DFT results

MS1 predicts that a (100) slab of tetragonal HgZn₂Te₃ (I4̄m2, no. 119) (4.4 Å film) (remark: doubtful: it includes the strain energy of another functional's geometry) has a surface energy γ of 0.17 J/m^2.